{"formula": "gas-phase reaction Ru(C2H5)Cp(CO)2 + Si(NH2)4 → Ru(NHSi(NH2)3)(C2H5)(CO)2 + CpH", "case": "second reactant: a molecular model of an amino group; surface modeled: silicon nitride", "xc": "r²SCAN-D4//ωB97X-D3(BJ) (ωB97X-V for some structures)", "remark": "not checked against measurements; the new group bends back onto the metal, which a surface may not allow", "Δ_rH(298 K) [kJ mol⁻¹]": 94.0}